An In atom (bonded to 5 O at 2.06 to 2.18 Å) in amorphous In-Zn-O with In:Zn = 5:1 (quenched sample no. 6, free of defects) was studied in HSE06 on r²SCAN geometries (remark: such values missed their lab check, which had only other elements; a learned potential made the glass), where its quadrupole coupling C_Q of ¹¹⁵In equals 126 MHz.
An In atom (bonded to 4 O; to 5 O without the defect; 1.93 Å from the defect) at an O vacancy (charge 0; the missing O was bonded to 2 In and 1 Zn; nearest metals Zn at 1.2 Å, In at 1.9 Å, In at 2.1 Å, Zn at 3.2 Å and Zn at 3.4 Å) in amorphous In-Zn-O with In:Zn = 1:3 was studied in LAK on r²SCAN geometries (remark: such values missed their lab check, which had only other elements; a learned potential made the glass), where its quadrupole coupling C_Q of ¹¹⁵In equals -296 MHz.
An In atom (bonded to 4 O; to 5 O without the defect; 2.58 Å from the defect) at an O vacancy (charge +2; the missing O was bonded to 2 In and 2 Zn; nearest metals Zn at 2.4 Å, In at 2.6 Å, Zn at 2.6 Å, In at 2.7 Å and In at 3.3 Å) in amorphous oxide with a metal composition of In:Ga:Zn = 5:1:3 was studied in HSE06 on r²SCAN geometries (remark: such values missed their lab check, which had only other elements; a learned potential made the glass; includes a lasting rearrangement of the glass), where its quadrupole coupling C_Q of ¹¹⁵In equals 227 MHz.
An In atom (bonded to 6 O at 2.15 to 2.64 Å) in amorphous In-Ga oxide (In:Ga = 3:1) (defect-free, quenched sample 5) was studied in HSE06 on r²SCAN geometries (remark: such values missed their lab check, which had only other elements; a learned potential made the glass), where its quadrupole coupling C_Q of ¹¹⁵In equals 266 MHz.